Calculated properties

formula, case, theory, remark, result
dissociation of adsorbed Si2H6 into 2 adsorbed SiH3 on Ru(0001) at an O precoverage of 5.9 nm⁻², surface cell area 1.02 nm², harmonic transition-state theory on RPBE//rev-vdW-DF2, -, "log10 of the backward rate constant in s⁻¹ (300 °C, per site at unit coverages) 7.3; log10 of the reaction probability per collision from the gas (300 °C, if the layer doesn't block it) 0.0"
the reaction HF* + O* → OH* + F* on Mo(111), -, harmonic transition-state theory on RPBE//rev-vdW-DF2, a lower minimum than the products' lies just after the saddle, "log10 of the backward rate constant in s⁻¹ (300 °C, per site at unit coverages) 1.5"